Relaxed structures from a DFT study of Co on Zr's site at the I2 stacking fault on (0001) in Zr (P63/mmc)

They can include metastable forms and reference structures, such as a clean host or a free molecule. Learned potentials proposed many of the starting structures, and made any amorphous part.

A guest at one site (CoZr119, net moment 2.5 μB), relaxed in r2SCAN:
120
Lattice="9.7341 -5.62 0 0 11.24 0 -1.6224 -0.9367 25.819" pbc="T T T"
Zr 6.49 -3.75 2.562
Zr 1.618 -0.936 2.574
Zr 4.864 -0.934 2.572
Zr 8.106 -0.94 2.57
Zr -0.002 1.87 2.574
Zr 3.239 1.87 2.562
Zr 6.49 1.869 2.57
Zr 1.624 4.68 2.572
Zr 4.864 4.686 2.57
Zr 8.11 4.682 2.574
Zr -0.002 7.496 2.562
Zr 3.238 7.49 2.57
Zr 4.865 -2.812 5.133
Zr 8.12 -2.816 5.148
Zr 3.232 -0.007 5.149
Zr 1.609 2.803 5.149
Zr 4.864 2.808 5.133
Zr 8.107 2.82 5.149
Zr -0.003 5.619 5.133
Zr 6.496 5.611 5.149
Zr 1.622 8.44 5.148
Zr -0.004 -0.003 5.185
Zr 6.486 -0.002 5.162
Zr 3.242 5.618 5.162
Zr 6.463 -3.738 7.704
Zr 8.117 -0.96 7.738
Zr 4.836 -0.941 7.739
Zr 3.259 1.882 7.707
Zr 6.494 1.89 7.738
Zr 1.603 4.658 7.739
Zr 4.884 4.679 7.738
Zr -0.006 7.466 7.704
Zr 3.227 7.509 7.738
Zr 1.556 -0.907 7.769
Zr -0.007 1.801 7.769
Zr 8.165 4.714 7.769
Zr 8.132 -2.855 10.302
Zr 4.876 -2.825 10.309
Co -0.005 -0.003 10.304
Zr 3.178 -0.01 10.304
Zr 6.479 -0.005 10.302
Zr 1.58 2.757 10.304
Zr 4.84 2.795 10.31
Zr 8.127 2.856 10.302
Zr -0.008 5.635 10.309
Zr 3.235 5.613 10.302
Zr 6.537 5.61 10.302
Zr 1.594 8.47 10.302
Zr 8.152 -4.698 12.829
Zr 1.604 0.926 12.841
Zr 0.007 9.408 12.829
Zr 3.281 -1.885 12.903
Zr 6.522 -1.876 12.877
Zr 4.857 0.923 12.877
Zr 8.114 0.967 12.875
Zr 3.227 3.745 12.877
Zr 6.467 3.734 12.904
Zr 0.008 3.784 12.903
Zr 4.895 6.543 12.875
Zr 1.637 6.587 12.877
Zr 6.519 -3.757 15.442
Zr 1.62 -0.93 15.449
Zr 0.005 1.868 15.449
Zr 3.23 1.865 15.447
Zr 8.127 4.692 15.448
Zr 0.006 7.524 15.442
Zr 4.881 -0.937 15.477
Zr 8.12 -0.923 15.477
Zr 6.488 1.873 15.476
Zr 1.629 4.695 15.477
Zr 4.866 4.683 15.476
Zr 3.261 7.494 15.477
Zr 8.118 -4.683 18.05
Zr 0.004 9.372 18.05
Zr 3.246 -1.868 18.064
Zr 6.493 -1.875 18.055
Zr 1.624 0.938 18.051
Zr 4.869 0.941 18.057
Zr 8.118 0.941 18.056
Zr 0.005 3.745 18.064
Zr 3.25 3.746 18.057
Zr 6.497 3.751 18.064
Zr 1.622 6.561 18.055
Zr 4.874 6.56 18.056
Zr 6.492 -3.746 20.632
Zr 1.624 -0.936 20.636
Zr 4.87 -0.936 20.638
Zr 8.113 -0.936 20.636
Zr 0.002 1.874 20.636
Zr 3.245 1.874 20.632
Zr 6.491 1.875 20.637
Zr 1.625 4.686 20.638
Zr 4.869 4.683 20.637
Zr 8.114 4.685 20.636
Zr 0.002 7.495 20.632
Zr 3.246 7.494 20.636
Zr 8.111 -4.685 23.22
Zr 3.245 -1.873 23.223
Zr 6.489 -1.875 23.221
Zr 1.623 0.937 23.218
Zr 4.867 0.937 23.22
Zr 8.112 0.936 23.218
Zr 0 3.746 23.223
Zr 3.245 3.747 23.22
Zr 6.491 3.747 23.226
Zr 1.621 6.557 23.221
Zr 4.866 6.557 23.218
Zr -0.002 9.366 23.22
Zr 6.49 -3.748 25.802
Zr -1.621 -0.936 25.806
Zr 1.622 -0.937 25.802
Zr 4.867 -0.937 25.807
Zr 8.111 -0.937 25.802
Zr 0 1.873 25.802
Zr 3.245 1.874 25.801
Zr 6.489 1.873 25.803
Zr 1.622 4.684 25.807
Zr 4.867 4.683 25.803
Zr -0.001 7.494 25.802
Zr 3.245 7.493 25.802

A guest at one site (CoZr119, net moment 1.7 μB), relaxed in r2SCAN:
120
Lattice="9.7341 -5.62 0 0 11.24 0 -1.6224 -0.9367 25.819" pbc="T T T"
Zr 3.244 0.004 0
Zr 1.625 2.807 0
Zr 4.861 2.807 0.001
Zr 6.489 -3.748 2.584
Zr 1.638 -0.932 2.577
Zr 4.844 -0.924 2.581
Zr 8.107 -0.939 2.559
Zr 0.012 1.884 2.577
Zr 3.231 1.865 2.631
Zr 6.476 1.879 2.573
Zr 1.622 4.657 2.581
Zr 4.865 4.668 2.573
Zr 8.107 4.681 2.563
Zr -0.001 7.493 2.584
Zr 3.24 7.49 2.559
Zr 4.856 -2.792 5.139
Zr 8.128 -2.821 5.143
Zr -0.034 -0.02 5.12
Zr 6.513 -0.021 5.119
Zr 8.086 2.794 5.144
Zr 0.01 5.602 5.139
Zr 6.463 5.606 5.144
Zr 3.238 5.651 5.119
Zr 1.621 8.45 5.143
Zr 3.23 0.058 5.216
Zr 1.665 2.768 5.216
Zr 4.822 2.784 5.206
Zr 6.474 -3.752 7.721
Zr 8.137 -0.97 7.726
Zr 1.571 -0.884 7.713
Zr 4.887 -0.887 7.712
Zr 0.02 1.802 7.713
Zr 6.434 1.801 7.712
Co 3.533 2.04 7.729
Zr 1.675 4.676 7.712
Zr 4.777 4.672 7.712
Zr 8.06 4.654 7.725
Zr -0.012 7.482 7.721
Zr 3.229 7.532 7.726
Zr 3.227 0.04 10.201
Zr 1.648 2.775 10.201
Zr 4.846 2.798 10.21
Zr 4.87 -2.787 10.3
Zr 8.123 -2.837 10.295
Zr -0.03 -0.017 10.311
Zr 6.511 -0.029 10.314
Zr 8.088 2.782 10.301
Zr 0.022 5.611 10.3
Zr 6.453 5.613 10.301
Zr 3.23 5.653 10.314
Zr 1.605 8.453 10.295
Zr 3.245 -1.84 12.841
Zr 1.639 0.946 12.843
Zr 4.86 0.94 12.837
Zr 0.029 3.731 12.841
Zr 3.244 3.739 12.837
Zr 8.108 -4.684 12.895
Zr 6.501 -1.881 12.905
Zr 8.119 0.935 12.899
Zr 6.467 3.734 12.863
Zr 1.622 6.571 12.905
Zr 4.869 6.564 12.899
Zr -0.003 9.364 12.895
Zr 6.495 -3.75 15.492
Zr 1.628 -0.93 15.458
Zr 4.867 -0.925 15.459
Zr 8.135 -0.94 15.472
Zr 0.009 1.875 15.458
Zr 3.253 1.878 15.452
Zr 6.486 1.867 15.462
Zr 1.633 4.678 15.459
Zr 4.86 4.684 15.462
Zr 8.108 4.681 15.474
Zr 0 7.5 15.492
Zr 3.253 7.515 15.472
Zr 8.117 -4.682 18.067
Zr 3.245 -1.871 18.059
Zr 6.489 -1.869 18.063
Zr 1.624 0.938 18.056
Zr 4.866 0.938 18.059
Zr 8.109 0.936 18.068
Zr 0.003 3.746 18.059
Zr 3.245 3.745 18.059
Zr 6.489 3.746 18.057
Zr 1.625 6.554 18.063
Zr 4.865 6.555 18.068
Zr 0.003 9.37 18.067
Zr 6.49 -3.745 20.645
Zr 1.624 -0.932 20.642
Zr 4.869 -0.936 20.639
Zr 8.113 -0.939 20.642
Zr 0.005 1.872 20.642
Zr 3.243 1.872 20.642
Zr 6.488 1.875 20.641
Zr 1.624 4.685 20.639
Zr 4.868 4.682 20.641
Zr 8.11 4.682 20.64
Zr 0.002 7.493 20.645
Zr 3.243 7.496 20.642
Zr 8.113 -4.684 23.226
Zr 3.241 -1.874 23.226
Zr 6.488 -1.873 23.227
Zr 1.623 0.937 23.233
Zr 4.864 0.938 23.226
Zr 8.109 0.935 23.23
Zr -0.002 3.744 23.226
Zr 3.245 3.743 23.226
Zr 6.491 3.747 23.226
Zr 1.621 6.555 23.227
Zr 4.864 6.556 23.23
Zr 0 9.368 23.226
Zr 6.49 -3.752 25.807
Zr 3.247 -3.743 25.812
Zr -1.62 -0.935 25.808
Zr 4.862 -0.935 25.803
Zr 6.487 1.87 25.81
Zr -1.618 4.683 25.812
Zr 1.621 4.678 25.803
Zr 4.863 4.683 25.81
Zr -0.004 7.496 25.807

A guest at one site (CoZr119, net moment 2.1 μB), relaxed in r2SCAN:
120
Lattice="9.7341 -5.62 0 0 11.24 0 -1.6224 -0.9367 25.819" pbc="T T T"
Zr 8.116 -0.966 2.54
Zr 1.582 -0.898 2.488
Zr 4.841 -0.92 2.542
Zr 0.013 1.819 2.488
Zr 6.518 1.886 2.543
Zr 1.624 4.653 2.542
Zr 4.892 4.702 2.543
Zr 8.15 4.705 2.482
Zr 3.221 7.512 2.54
Zr 6.471 -3.733 2.566
Zr 3.266 1.885 2.563
Zr 0.003 7.47 2.566
Zr 4.869 -2.811 5.121
Zr 8.129 -2.822 5.111
Zr 0.007 0.004 5.051
Zr 3.23 -0.009 5.115
Zr 6.489 -0.002 5.102
Zr 1.607 2.802 5.115
Zr 4.865 2.809 5.119
Zr 8.111 2.825 5.116
Zr 0 5.622 5.121
Zr 3.243 5.621 5.102
Zr 6.502 5.612 5.116
Zr 1.621 8.451 5.111
Zr 6.485 -3.747 7.713
Zr 1.614 -0.937 7.695
Zr 4.864 -0.939 7.705
Zr 8.108 -0.94 7.703
Zr -0.004 1.866 7.695
Zr 3.243 1.872 7.709
Zr 6.484 1.872 7.704
Zr 1.618 4.682 7.705
Zr 4.863 4.68 7.704
Zr 8.115 4.685 7.694
Zr -0.003 7.49 7.713
Zr 3.24 7.492 7.703
Zr 4.863 -2.812 10.303
Zr 8.109 -2.812 10.299
Zr -0.006 -0.004 10.292
Zr 3.241 -0.003 10.297
Zr 6.486 -0.003 10.294
Zr 1.618 2.808 10.297
Zr 4.861 2.806 10.302
Zr 8.106 2.808 10.297
Zr -0.004 5.618 10.303
Zr 3.241 5.619 10.294
Zr 6.485 5.616 10.297
Zr 1.619 8.429 10.299
Zr 8.119 -4.681 12.895
Zr 3.252 -1.869 12.896
Zr 6.499 -1.869 12.894
Zr 1.628 0.94 12.887
Zr 4.874 0.939 12.894
Zr 8.118 0.943 12.892
Zr 0.008 3.751 12.896
Zr 3.25 3.752 12.894
Zr 6.497 3.751 12.897
Zr 1.631 6.562 12.894
Zr 4.876 6.559 12.892
Zr 0.006 9.372 12.895
Zr 6.497 -3.742 15.486
Zr 1.628 -0.931 15.486
Zr 4.876 -0.932 15.493
Zr 8.118 -0.932 15.485
Zr 0.008 1.876 15.486
Zr 3.25 1.876 15.484
Zr 6.495 1.878 15.488
Zr 1.631 4.689 15.493
Zr 4.874 4.686 15.488
Zr 8.116 4.686 15.491
Zr 0.008 7.498 15.486
Zr 3.252 7.496 15.485
Zr 8.116 -4.687 18.09
Zr 3.248 -1.871 18.081
Zr 6.493 -1.873 18.084
Zr 1.627 0.939 18.076
Zr 4.871 0.94 18.083
Zr 8.116 0.939 18.074
Zr 0.004 3.749 18.081
Zr 3.249 3.748 18.083
Zr 6.5 3.753 18.091
Zr 1.624 6.56 18.084
Zr 4.871 6.559 18.074
Zr -0.002 9.372 18.09
Zr 8.115 -0.933 20.649
Zr 3.25 7.494 20.649
Zr 6.51 -3.756 20.659
Zr 1.612 -0.943 20.655
Zr 4.871 -0.936 20.67
Zr -0.011 1.868 20.655
Zr 3.247 1.875 20.652
Zr 6.493 1.891 20.655
Zr 1.625 4.687 20.67
Zr 4.884 4.677 20.655
Zr 8.123 4.69 20.718
Zr 0.002 7.516 20.659
Zr 3.221 -1.855 23.236
Zr 6.495 -1.902 23.239
Zr 1.645 0.95 23.214
Zr 4.898 0.95 23.235
Zr 8.116 0.914 23.211
Zr 0.004 3.717 23.236
Zr 3.272 3.767 23.235
Zr 1.6 6.576 23.239
Zr 4.849 6.572 23.211
Zr 8.126 -4.738 23.288
Zr 6.531 3.771 23.297
Zr -0.04 9.406 23.288
Zr 6.487 -3.819 25.797
Zr 3.231 -3.724 25.796
Zr 1.575 -0.887 25.796
Zr 4.869 -0.937 25.797
Zr 0.019 1.807 25.796
Zr 3.269 1.888 25.797
Zr 6.557 1.888 25.796
Co 7.817 4.513 25.801
Zr -1.609 4.66 25.796
Zr 1.623 4.686 25.797
Zr 4.914 4.735 25.796
Zr -0.064 7.528 25.797

A guest at one site (CoZr119, net moment 2.6 μB), relaxed in r2SCAN with forces of up to 0.15 eV/Å left:
120
Lattice="9.7341 -5.62 0 0 11.24 0 -1.6224 -0.9367 25.819" pbc="T T T"
Zr 6.489 -3.739 2.548
Zr 3.245 1.881 2.55
Zr 1.621 -0.923 2.575
Zr 4.867 -0.917 2.571
Zr 8.108 -0.919 2.559
Zr 0 1.881 2.558
Zr 6.498 1.889 2.565
Zr 1.626 4.701 2.558
Zr 4.865 4.702 2.568
Zr 8.112 4.694 2.577
Zr -0.001 7.515 2.571
Zr 3.235 7.509 2.567
Zr 4.861 -2.79 5.124
Zr 8.108 -2.774 5.116
Zr 1.625 2.847 5.116
Zr 4.875 2.83 5.124
Zr 0.001 5.65 5.136
Zr 6.511 5.638 5.149
Zr 0 0.02 5.178
Zr 3.221 0.018 5.15
Zr 6.489 0.04 5.157
Zr 8.109 2.852 5.165
Zr 3.245 5.658 5.157
Zr 1.625 8.473 5.162
Zr 6.453 -3.691 7.676
Zr 4.856 -0.903 7.722
Zr 8.116 -0.917 7.72
Zr -0.004 1.878 7.671
Zr 3.273 1.93 7.678
Zr 1.61 4.701 7.721
Zr 4.872 4.717 7.72
Zr -0.003 7.53 7.742
Zr 1.552 -0.837 7.82
Zr 6.512 1.943 7.763
Zr 8.175 4.786 7.822
Zr 3.214 7.562 7.761
Zr 8.162 -2.929 10.25
Zr 4.872 -2.818 10.3
Co 0 0 10.279
Zr 3.314 -0.002 10.292
Zr 6.538 0.013 10.301
Zr 1.552 2.68 10.253
Zr 4.849 2.801 10.301
Zr 8.167 2.961 10.347
Zr -0.004 5.643 10.308
Zr 3.185 5.628 10.299
Zr 6.409 5.617 10.29
Zr 1.561 8.577 10.346
Zr 8.179 -4.813 12.735
Zr 1.577 0.813 12.749
Zr 6.535 -1.96 12.833
Zr 3.212 3.662 12.832
Zr 3.297 -1.95 12.909
Zr 4.867 0.853 12.897
Zr 8.109 0.893 12.883
Zr 0.006 3.693 12.866
Zr 6.45 3.668 12.908
Zr 1.638 6.515 12.884
Zr 4.881 6.474 12.893
Zr 0.005 9.279 12.964
Zr 6.542 -3.809 15.41
Zr 0.005 1.784 15.406
Zr 3.208 1.814 15.415
Zr 1.653 -0.967 15.457
Zr 4.898 -1.014 15.469
Zr 8.11 -0.984 15.461
Zr 6.508 1.832 15.477
Zr 1.64 4.635 15.459
Zr 4.849 4.605 15.467
Zr 8.094 4.654 15.455
Zr 0.007 7.433 15.479
Zr 3.244 7.451 15.478
Zr 8.12 -4.718 18.036
Zr 6.495 -1.922 18.05
Zr 1.623 0.902 18.037
Zr 4.864 0.899 18.035
Zr 0.006 3.701 18.035
Zr 4.881 6.518 18.034
Zr 0.004 9.333 18.047
Zr 3.247 -1.911 18.068
Zr 8.112 0.892 18.062
Zr 3.248 3.701 18.051
Zr 6.496 3.707 18.068
Zr 1.629 6.511 18.061
Zr 6.488 -3.776 20.62
Zr 1.62 -0.962 20.631
Zr 4.874 -0.955 20.63
Zr 8.121 -0.968 20.628
Zr 3.252 1.843 20.62
Zr 6.484 1.846 20.633
Zr 0.004 1.853 20.619
Zr 1.62 4.654 20.63
Zr 4.869 4.664 20.629
Zr 8.119 4.657 20.631
Zr 0.003 7.476 20.631
Zr 3.254 7.464 20.63
Zr 8.114 -4.697 23.208
Zr 3.247 -1.886 23.215
Zr 6.491 -1.886 23.212
Zr 1.625 0.925 23.207
Zr 4.867 0.924 23.216
Zr 8.113 0.923 23.212
Zr 0.001 3.733 23.216
Zr 3.247 3.734 23.212
Zr 6.492 3.735 23.22
Zr 1.622 6.545 23.215
Zr 4.868 6.544 23.212
Zr 0 9.354 23.219
Zr 3.244 -3.741 25.796
Zr 6.494 -3.744 25.789
Zr -1.622 -0.933 25.801
Zr 1.626 -0.936 25.798
Zr 4.866 -0.936 25.801
Zr 8.112 -0.93 25.797
Zr 0.002 1.873 25.79
Zr 3.246 1.879 25.794
Zr 6.494 1.875 25.801
Zr 1.628 4.687 25.8
Zr 4.869 4.681 25.799
Zr -0.002 7.494 25.8

A guest at one site (CoZr119, net moment 1.3 μB), relaxed in r2SCAN:
120
Lattice="9.7341 -5.62 0 0 11.24 0 -1.6224 -0.9367 25.819" pbc="T T T"
Zr 3.252 0.003 -0.002
Zr 4.871 2.805 -0.001
Zr 6.497 -3.744 2.58
Zr 1.644 -0.928 2.572
Zr 4.851 -0.929 2.581
Zr 8.118 -0.94 2.562
Zr 0.018 1.88 2.57
Zr 3.243 1.874 2.627
Zr 6.477 1.883 2.581
Zr 1.625 4.665 2.569
Zr 4.872 4.661 2.572
Zr 8.121 4.678 2.554
Zr 0.003 7.487 2.58
Zr 3.255 7.489 2.555
Zr 4.869 -2.797 5.14
Zr 8.14 -2.825 5.147
Zr -0.024 -0.017 5.114
Zr 6.521 -0.02 5.121
Zr 8.099 2.8 5.141
Zr 0.025 5.603 5.145
Zr 3.246 5.646 5.115
Zr 6.475 5.602 5.126
Zr 1.631 8.45 5.127
Zr 3.236 0.056 5.228
Zr 1.664 2.783 5.188
Zr 4.813 2.787 5.228
Zr 6.502 -3.771 7.717
Zr 8.167 -0.971 7.719
Zr 1.586 -0.916 7.709
Zr 4.918 -0.905 7.705
Co 3.672 1.622 7.726
Zr 0.09 1.798 7.713
Zr 6.481 1.806 7.706
Zr 1.728 4.64 7.712
Zr 4.826 4.699 7.709
Zr 8.079 4.67 7.722
Zr 0.024 7.489 7.717
Zr 3.237 7.522 7.722
Zr 3.235 0.043 10.176
Zr 1.641 2.794 10.241
Zr 4.821 2.79 10.176
Zr 4.878 -2.791 10.295
Zr 8.128 -2.839 10.28
Zr -0.027 -0.021 10.31
Zr 6.513 -0.02 10.302
Zr 8.095 2.784 10.294
Zr 0.03 5.613 10.282
Zr 3.244 5.647 10.312
Zr 6.462 5.608 10.308
Zr 1.615 8.45 10.309
Zr 3.255 -1.841 12.844
Zr 1.644 0.938 12.841
Zr 4.866 0.943 12.826
Zr 0.035 3.733 12.845
Zr 3.26 3.738 12.84
Zr 6.472 3.732 12.845
Zr 8.116 -4.679 12.892
Zr 6.511 -1.878 12.894
Zr 8.133 0.931 12.892
Zr 1.628 6.562 12.897
Zr 4.877 6.567 12.899
Zr 0.001 9.363 12.898
Zr 3.258 1.873 15.448
Zr 6.501 -3.746 15.488
Zr 1.634 -0.93 15.457
Zr 4.878 -0.926 15.453
Zr 8.137 -0.942 15.469
Zr 0.018 1.871 15.457
Zr 6.494 1.868 15.453
Zr 1.641 4.677 15.457
Zr 4.872 4.68 15.459
Zr 8.109 4.678 15.466
Zr 0.008 7.494 15.488
Zr 3.257 7.511 15.469
Zr 8.123 -4.685 18.062
Zr 3.253 -1.872 18.054
Zr 6.496 -1.871 18.061
Zr 1.632 0.937 18.055
Zr 4.873 0.938 18.053
Zr 8.115 0.935 18.063
Zr 0.008 3.745 18.055
Zr 3.252 3.743 18.056
Zr 6.497 3.744 18.053
Zr 1.633 6.554 18.061
Zr 4.872 6.554 18.064
Zr 0.009 9.37 18.062
Zr 6.498 -3.747 20.641
Zr 1.631 -0.935 20.638
Zr 4.875 -0.936 20.635
Zr 8.121 -0.94 20.639
Zr 0.012 1.871 20.638
Zr 3.252 1.872 20.64
Zr 6.495 1.872 20.637
Zr 1.631 4.682 20.635
Zr 4.874 4.681 20.636
Zr 8.118 4.681 20.636
Zr 0.008 7.492 20.641
Zr 3.251 7.495 20.639
Zr 8.12 -4.684 23.222
Zr 3.25 -1.872 23.223
Zr 6.493 -1.874 23.224
Zr 1.63 0.935 23.229
Zr 4.873 0.936 23.224
Zr 8.117 0.936 23.226
Zr 0.007 3.743 23.221
Zr 3.253 3.743 23.223
Zr 6.496 3.745 23.221
Zr 1.628 6.554 23.223
Zr 4.873 6.554 23.226
Zr 0.009 9.366 23.223
Zr 6.498 -3.751 25.805
Zr 3.254 -3.742 25.807
Zr -1.612 -0.938 25.799
Zr 4.869 -0.935 25.805
Zr 0.012 1.868 25.815
Zr 6.492 1.867 25.808
Zr -1.612 4.682 25.804
Zr 1.63 4.678 25.8
Zr 4.871 4.683 25.806
Zr 0.004 7.494 25.806

A guest at one site (CoZr119, net moment 1.6 μB), relaxed in r2SCAN:
120
Lattice="9.7341 -5.62 0 0 11.24 0 -1.6224 -0.9367 25.819" pbc="T T T"
Zr 4.828 2.788 0.02
Zr 3.252 0.055 0.059
Zr 1.673 2.791 0.059
Zr 6.463 -3.748 2.55
Zr 4.882 -0.898 2.55
Zr 8.124 -0.938 2.549
Co 2.817 1.627 2.545
Zr 6.39 1.815 2.55
Zr 4.766 4.628 2.55
Zr 1.662 4.678 2.55
Zr 8.066 4.658 2.547
Zr -0.015 7.473 2.55
Zr 3.248 7.506 2.549
Zr 1.584 -0.901 2.55
Zr 0.011 1.824 2.55
Zr 3.248 0.056 5.029
Zr 1.671 2.787 5.029
Zr 4.858 -2.781 5.118
Zr 8.127 -2.823 5.107
Zr -0.028 -0.015 5.123
Zr 6.504 -0.012 5.134
Zr 4.819 2.784 5.064
Zr 8.077 2.792 5.098
Zr 0.019 5.6 5.118
Zr 3.24 5.64 5.134
Zr 6.455 5.601 5.098
Zr 1.618 8.451 5.107
Zr 3.241 1.872 7.632
Zr 6.483 -3.755 7.68
Zr 1.634 -0.929 7.686
Zr 4.838 -0.929 7.696
Zr 8.093 -0.94 7.705
Zr 0.011 1.881 7.686
Zr 6.466 1.879 7.698
Zr 1.614 4.656 7.696
Zr 4.859 4.662 7.698
Zr 8.106 4.681 7.696
Zr -0.012 7.494 7.68
Zr 3.232 7.48 7.705
Zr 4.862 -2.818 10.282
Zr 8.104 -2.815 10.28
Zr -0.008 -0.003 10.287
Zr 3.236 0.001 10.274
Zr 6.482 -0.003 10.294
Zr 1.618 2.803 10.274
Zr 4.853 2.803 10.277
Zr 8.105 2.806 10.282
Zr -0.011 5.622 10.282
Zr 3.237 5.617 10.294
Zr 6.482 5.618 10.282
Zr 1.613 8.427 10.28
Zr 8.115 -4.68 12.88
Zr 3.247 -1.869 12.874
Zr 6.493 -1.873 12.881
Zr 1.626 0.94 12.879
Zr 4.87 0.94 12.88
Zr 8.117 0.939 12.883
Zr 0.004 3.748 12.874
Zr 3.248 3.749 12.88
Zr 6.491 3.749 12.878
Zr 1.624 6.561 12.881
Zr 4.871 6.561 12.883
Zr 0.003 9.369 12.88
Zr 6.494 -3.745 15.477
Zr 1.626 -0.933 15.474
Zr 4.869 -0.935 15.47
Zr 8.118 -0.934 15.474
Zr 0.005 1.876 15.474
Zr 3.248 1.876 15.476
Zr 6.493 1.875 15.474
Zr 1.624 4.686 15.47
Zr 4.87 4.687 15.474
Zr 8.115 4.686 15.472
Zr 0.003 7.498 15.477
Zr 3.249 7.499 15.474
Zr 8.114 -4.684 18.069
Zr 3.242 -1.872 18.067
Zr 6.489 -1.872 18.064
Zr 1.623 0.938 18.073
Zr 4.868 0.938 18.067
Zr 8.113 0.938 18.072
Zr -0.001 3.745 18.067
Zr 3.246 3.748 18.067
Zr 6.491 3.749 18.065
Zr 1.623 6.557 18.064
Zr 4.868 6.558 18.072
Zr 0 9.37 18.069
Zr 6.493 -3.747 20.648
Zr 4.865 -0.937 20.638
Zr 8.111 -0.935 20.647
Zr 6.489 1.875 20.648
Zr 1.62 4.684 20.638
Zr 4.867 4.684 20.648
Zr 8.111 4.684 20.646
Zr 0.001 7.498 20.648
Zr 3.245 7.493 20.647
Zr 1.62 -0.929 20.657
Zr 0.005 1.869 20.657
Zr 3.238 1.871 20.654
Zr 8.127 -4.673 23.237
Zr 3.225 -1.863 23.227
Zr 6.483 -1.875 23.22
Zr 4.853 0.945 23.223
Zr 8.109 0.941 23.24
Zr -0.002 3.726 23.227
Zr 3.243 3.732 23.223
Zr 6.487 3.746 23.228
Zr 1.617 6.553 23.22
Zr 4.869 6.554 23.24
Zr 0.016 9.376 23.237
Zr 1.626 0.94 23.29
Zr 6.508 -3.76 25.805
Zr 3.242 -3.716 25.793
Zr 4.882 -0.946 25.778
Zr 6.46 1.854 25.813
Zr -1.598 4.667 25.793
Zr 1.621 4.703 25.778
Zr 4.834 4.669 25.813
Zr 8.091 4.672 25.788
Zr -0.003 7.517 25.805

A guest at one site (CoZr119, net moment 1.6 μB), relaxed in r2SCAN:
120
Lattice="9.7341 -5.62 0 0 11.24 0 -1.6224 -0.9367 25.819" pbc="T T T"
Zr 8.106 -0.957 2.542
Zr 1.581 -0.91 2.497
Zr 4.835 -0.918 2.532
Zr 0.006 1.823 2.466
Zr 6.51 1.893 2.549
Zr 1.615 4.654 2.548
Zr 4.883 4.699 2.54
Zr 8.16 4.703 2.466
Zr 3.211 7.51 2.533
Zr 6.467 -3.733 2.553
Zr 3.259 1.886 2.566
Zr -0.003 7.476 2.565
Zr 0 -0.002 5.047
Zr 4.864 -2.81 5.113
Zr 8.124 -2.819 5.104
Zr 3.226 -0.007 5.114
Zr 6.482 -0.001 5.101
Zr 1.6 2.801 5.112
Zr 4.857 2.814 5.122
Zr 8.106 2.83 5.112
Zr -0.009 5.625 5.121
Zr 3.241 5.624 5.101
Zr 6.501 5.612 5.103
Zr 1.618 8.449 5.115
Zr 6.481 -3.746 7.705
Zr 1.608 -0.932 7.694
Zr 4.858 -0.938 7.701
Zr 8.103 -0.939 7.7
Zr -0.01 1.868 7.691
Zr 3.237 1.875 7.709
Zr 6.478 1.873 7.703
Zr 1.614 4.685 7.702
Zr 4.86 4.685 7.701
Zr 8.107 4.688 7.688
Zr -0.009 7.493 7.71
Zr 3.236 7.493 7.701
Zr 4.859 -2.812 10.298
Zr 8.104 -2.81 10.295
Zr -0.012 -0.002 10.289
Zr 3.236 -0.001 10.295
Zr 6.48 -0.002 10.291
Zr 1.611 2.809 10.293
Zr 4.856 2.808 10.301
Zr 8.101 2.81 10.294
Zr -0.009 5.62 10.3
Zr 3.235 5.62 10.292
Zr 6.48 5.618 10.294
Zr 1.614 8.431 10.297
Zr 8.114 -4.68 12.891
Zr 3.247 -1.868 12.893
Zr 6.493 -1.868 12.891
Zr 1.622 0.941 12.885
Zr 4.869 0.94 12.893
Zr 8.112 0.944 12.888
Zr 0.003 3.752 12.895
Zr 3.245 3.753 12.891
Zr 6.491 3.753 12.895
Zr 1.625 6.564 12.892
Zr 4.87 6.561 12.891
Zr 0 9.373 12.893
Zr 6.493 -3.742 15.485
Zr 1.625 -0.931 15.483
Zr 4.87 -0.933 15.491
Zr 8.112 -0.929 15.483
Zr 0 1.875 15.485
Zr 3.244 1.879 15.481
Zr 6.491 1.879 15.486
Zr 1.627 4.689 15.491
Zr 4.867 4.686 15.487
Zr 8.11 4.689 15.489
Zr 0.002 7.497 15.483
Zr 3.247 7.498 15.484
Zr 8.109 -4.686 18.091
Zr 3.243 -1.87 18.081
Zr 6.489 -1.874 18.082
Zr 1.621 0.941 18.072
Zr 4.865 0.94 18.079
Zr 8.109 0.941 18.072
Zr -0.001 3.75 18.078
Zr 3.247 3.752 18.083
Zr 6.494 3.755 18.092
Zr 1.62 6.561 18.081
Zr 4.867 6.559 18.076
Zr -0.008 9.375 18.086
Zr 8.108 -0.931 20.645
Zr 3.24 1.878 20.646
Zr 6.505 -3.754 20.662
Zr 1.608 -0.941 20.652
Zr 4.864 -0.935 20.666
Zr -0.017 1.868 20.654
Zr 6.487 1.895 20.654
Zr 1.622 4.689 20.667
Zr 4.883 4.678 20.663
Zr 8.118 4.683 20.717
Zr -0.001 7.514 20.651
Zr 3.245 7.495 20.653
Zr 3.216 -1.854 23.241
Zr 6.485 -1.893 23.232
Zr 1.638 0.95 23.207
Zr 8.11 0.919 23.207
Zr 4.89 0.956 23.226
Zr -0.004 3.719 23.225
Zr 3.262 3.763 23.234
Zr 1.59 6.574 23.241
Zr 4.845 6.571 23.219
Zr 8.119 -4.736 23.307
Zr 6.54 3.768 23.307
Zr -0.04 9.393 23.274
Co 7.676 -6.303 25.798
Zr 6.454 -3.779 25.794
Zr 1.531 -0.879 25.794
Zr 4.854 -0.917 25.796
Zr 0.013 1.828 25.794
Zr 3.256 1.878 25.794
Zr 6.534 1.884 25.794
Zr -1.619 4.672 25.794
Zr 1.598 4.686 25.795
Zr 4.881 4.732 25.794
Zr -0.096 7.546 25.794
Zr 3.2 7.518 25.794
